Simulation summary

NaSnF2Br [P2_1/m] / rSCAN (remark: doubtful) / me*: 0.68 m₀
HfSnPtS6 [P312] / HSE06 / me*: 0.90 m₀